compound & symmetry & functional & result \\
\hline
Zr2CdZn6 & P6/mmm, #191 & PET-OMAD-S (machine-learned potential) & C44 46.22 GPa; VRH Poisson's ratio 0.305; isotropic aggregate V_P 4.278 km s⁻¹; speed of sound (shear waves, polycrystal) 2.265 km s⁻¹; Debye temperature from elastic constants 296.4 K \\
ordered ZnS0.5Se0.25Te0.25 & R3m, #160 & PET-MAD-S 1.6 (machine-learned potential) & C44 27.52 GPa; VRH Poisson's ratio 0.288; isotropic aggregate V_P 4.585 km s⁻¹; speed of sound (shear waves, polycrystal) 2.502 km s⁻¹; Debye temperature from elastic constants 294.4 K \\
Ga2AlNP2 & P3m1, #156 & PET-OMAD-S+D3(BJ) (machine-learned potential) & C44 43.15 GPa; VRH Poisson's ratio 0.304; empirically predicted hardness H_V 6.981 GPa; isotropic aggregate V_P 6.373 km s⁻¹; speed of sound (shear waves, polycrystal) 3.382 km s⁻¹; Debye temperature from elastic constants 441.1 K \\
Al3B2As4Sb & R3m & PET-MAD-S 1.6 (machine-learned potential) & C44 41.94 GPa; VRH Poisson's ratio 0.253; empirically predicted hardness H_V 6.968 GPa; isotropic aggregate V_P 5.696 km s⁻¹; speed of sound (shear waves, polycrystal) 3.275 km s⁻¹; Debye temperature from elastic constants 397.4 K \\
NaMg2InS4 & I-42m & PBEsol & C44 22.08 GPa; max. Γ phonon freq. (computed cell) 334.2 cm⁻¹; VRH Poisson's ratio 0.372; isotropic aggregate V_P 4.904 km s⁻¹; speed of sound (shear waves, polycrystal) 2.212 km s⁻¹; Debye temperature from elastic constants 256.2 K \\
KRhO2 & P63/mmc, #194 & PET-OMAD-S (machine-learned potential) & C44 56.57 GPa; VRH Poisson's ratio 0.257; isotropic aggregate V_P 6.196 km s⁻¹; speed of sound (shear waves, polycrystal) 3.545 km s⁻¹; Debye temperature from elastic constants 507.4 K \\
Ag3TaS3Te & R3m & PET-MAD-S 1.6 (machine-learned potential) & C44 11.25 GPa; VRH Poisson's ratio 0.258; isotropic aggregate V_P 2.649 km s⁻¹; speed of sound (shear waves, polycrystal) 1.513 km s⁻¹; Debye temperature from elastic constants 162.4 K \\
AgNi & Pm-3m, #221 & HSE06 & C44 250.8 GPa; largest local magnetic moment (spin contribution) 0.272 μ_B; VRH Poisson's ratio 0.226 \\